Computed values

Cl1 F4 H4 K1 in C2, gap: G0W0, wavelength: 157, thickness: 500
functional: r2SCAN+rVV10 with independent particles and G0W0's gap, at 157 nm
refractive index at 157 nm, if that lies below the direct gap: 1.48
birefringence at 157 nm, if that lies below the direct gap: 0.105